Calculated properties

crystal & space group & functional & remark & result \\
\hline
cubic Hf3N4 & I-43d & Boltzmann equation in r²SCAN & - & Wigner coherence term as a fraction of the total lattice thermal conductivity at 300 K (r2SCAN, Boltzmann transport) 8.34 %; κ$_{ph}$ anisotropy ratio (max/min, 300 K, r2SCAN-BTE) 1.00; r2SCAN BTE phonon thermal conductivity κ$_{ph}$ in the direction of poorest heat conduction at 300 K 6.76 W/m·K; average relative linewidth ⟨Γ/ω⟩ at 300 K from the r2SCAN phonon Boltzmann equation 1.37 %; r2SCAN BTE lattice thermal conductivity at 300 K, averaged over x, y and z 6.76 W/m·K; isotropically averaged lattice contribution to the thermal conductivity for a crystallite size of 20 nm at 300 K (DFT, r2SCAN) 4.08 W/m·K \\
RuPt$_{8}$ & No. 139 & r²SCAN, from the Fermi surface & - & ⟨ħω_p⟩ 6.01 eV \\
TlZnGaO$_{4}$ & No. 160 & Boltzmann equation in the hybrid HSE06 & - & coherence (tunnelling) conductivity normalised to total κ$_{L}$ at 300 K (HSE06 + BTE) 2.00 %; κ$_{L}$ anisotropy (max/min) at 300 K from the HSE06 phonon BTE 1.32; lattice thermal conductivity along the least conductive direction at 300 K (BTE, HSE06) 11.61 W/m·K; mean relative phonon linewidth at 300 K (BTE, HSE06) 2.10 %; average lattice thermal conductivity at 300 K from the Boltzmann transport equation (HSE06) 14.07 W/m·K; HSE06 mean lattice thermal conductivity κ$_{lat}$ at 300 K including boundary scattering in 20 nm grains 4.04 W/m·K \\
Sc$_{2}$ZrTe$_{4}$ & No. 12 & r²SCAN & - & theoretical density 5.71 g cm⁻³; energy relative to the most stable decomposition products 27 meV/atom; E$_{coh}$ 4.55 eV per atom; density of states at the Fermi level 0.22 per eV per atom \\
SnTeS & No. 14 & r²SCAN+rVV10 & - & total magnetic moment per atom 0.00 Bohr magnetons per atom \\
CuGaSnS$_{4}$ & No. 74 & HSE & - & computed band gap 1.46 eV \\
Zn4OSe3 & P-43m & r²SCAN & - & V/N 19.5 Å³ per atom \\
Cu2SiO3 & Cmc21 & HSE & - & computed direct gap E$_{g}$^dir 3.06 eV; theoretical density 4.44 g cm⁻³; energy relative to the most stable decomposition products 121 meV/atom \\
SnSi3O8 & Immm & r²SCAN & - & theoretical density 5.17 g cm⁻³; energy relative to the most stable decomposition products 239 meV/atom; E$_{coh}$ 5.79 eV per atom \\
B3 magnesium sulfide & - & Boltzmann equation in the hybrid HSE06 & - & coherence (tunnelling) conductivity normalised to total κ$_{L}$ at 300 K (HSE06 + BTE) 0.45 %; κ$_{L}$ anisotropy (max/min) at 300 K from the HSE06 phonon BTE 1.00; lattice thermal conductivity along the least conductive direction at 300 K (BTE, HSE06) 42.40 W/m·K; mean relative phonon linewidth at 300 K (BTE, HSE06) 0.65 %; orientation-averaged phonon thermal conductivity at 300 K calculated with the HSE06 hybrid functional 42.4 W/m·K \\
Ti5CuSb3 & P63/mcm & the bands' velocities (r²SCAN, with PBEsol's spin-orbit correction) & - & plasma energy ħω_p (r2SCAN) 2.55 eV \\
LaFeB & No. 139 & revTPSS & the magnetic order is undecided & total magnetic moment per atom 0.00 Bohr magnetons per atom \\